Calculated properties

Compound, Space group, Case, Functional, Result
monoclinic MgCdZn2Si2O8, C2, -0.5% biaxial strain in the (010) plane, WC, computed band gap 2.61 eV
trigonal Sn6Si5C, P3m1, -, DFT (PBEsol), density of states within about 0.4 eV of the Fermi level 0.263 states/eV per atom
rhombohedral Si5Ge3Sn2, R3m, -, PET-OMAD-S (machine-learned potential), shear modulus (Hill average) 29.71 GPa; Young's modulus (Hill average) 77.64 GPa; elastic constant C11 105.7 GPa; elastic constant C12 43.33 GPa; elastic constant C13 46.15 GPa; elastic constant C33 121.3 GPa
WMoN2, P-3m1, -, MACE-MPA-0 (machine-learned potential), shear modulus (Hill average) 221.3 GPa; Young's modulus (Hill average) 570.6 GPa; elastic constant C11 727.1 GPa; elastic constant C12 348.9 GPa; elastic constant C13 242.9 GPa; elastic constant C33 938.3 GPa
tetragonal Hg2STe, P-4m2, +1% uniaxial strain along [001], PET-OMAD-S+D3(BJ) (machine-learned potential), volume 28.8 Å³ per atom
CrTaS2Se2, P3m1, -1.5% biaxial strain in the (0001) plane, rev-vdW-DF2, lattice constant a 3.216 Å; lattice constant c 12.43 Å; density 6.787 g/cm³; mean distance to the nearest neighbour 2.424 Å; shortest distance from Cr to its first shell of neighbours 2.321 Å; longest distance from Cr to its first shell of neighbours 2.444 Å
tetragonal Cs2NaAuCl6, I4/mmm, +1.2% biaxial strain in the (110) plane, DFT (PBE), lattice constant a 7.432 Å; lattice constant c 12.06 Å; density 3.483 g/cm³; mean distance to the nearest neighbour 2.701 Å; shortest distance from Cl to its first shell of neighbours 2.334 Å; longest distance from Cl to its first shell of neighbours 2.619 Å
monoclinic PtNi3Si4, Pm, -, PET-OMat-S (machine-learned potential), volume 13.0 Å³ per atom